First-principles data

NbCuZn (Cmcm) by GGA-PBEsol => V/N 14.2 Å³ per atom
Pd$_{3}$Cu$_{2}$Ge (Cmmm, orthorhombic) by r2SCAN+SOC => V/N 13.7 Å³ per atom